Compound; Symmetry; Case; Theory; Result
La2RuSi; R3m; (11-20) surface, 8.4 Å film; DFT-HSE06; density of states within about 0.2 eV of the Fermi level 0.879 states/eV per atom
Sc3InC; R-3m; P substituting for C, 1 in 7; DFT-r2SCAN; density of states within about 0.4 eV of the Fermi level 0.264 states/eV per atom